DFT results

Calculations on the lead magnesium mercury fluoride PbMgHgF6 (space group P-31c) with DFT-r2SCAN yield an electric field gradient (EFG) V_zz at fluorine nuclei of -5.88 ×10²¹ V/m² and an electric field gradient asymmetry η at the fluorine nucleus of 0.72.
Calculations on the lanthanum nickel phosphide La2Ni4P3 (space group I-4m2) with DFT-r2SCAN yield an electric field gradient (EFG) V_zz at lanthanum nuclei of 7.24 ×10²¹ V/m², an electric field gradient asymmetry η at the lanthanum nucleus of 0.43, a magnitude of the La quadrupole coupling constant of 36.1 MHz and a highest zero-field quadrupole resonance frequency of the La nuclei of 7.58 MHz.
Calculations on Y10In3Bi3 intermetallic (space group P-62m) with DFT-r2SCAN yield an electric field gradient (EFG) V_zz at indium nuclei of 10.5 ×10²¹ V/m², an electric field gradient asymmetry η at the indium nucleus of 0.19, a magnitude of the In quadrupole coupling constant of 196 MHz, a highest zero-field quadrupole resonance frequency of the In nuclei of 32.5 MHz, an electric field gradient (EFG) V_zz at bismuth nuclei of 22.1 ×10²¹ V/m² and an electric field gradient asymmetry η at the bismuth nucleus of 0.25.
With r2SCAN+rVV10, we obtain for BaCuTe2Se4 (space group I-42m) an electric field gradient (EFG) V_zz at barium nuclei of -2.50 ×10²¹ V/m², an electric field gradient asymmetry η at the barium nucleus of 0.00, a magnitude of the Ba quadrupole coupling constant of 14.2 MHz, a highest zero-field quadrupole resonance frequency of the Ba nuclei of 7.12 MHz, an electric field gradient (EFG) V_zz at copper nuclei of -1.03 ×10²¹ V/m² and an electric field gradient asymmetry η at the copper nucleus of 0.00.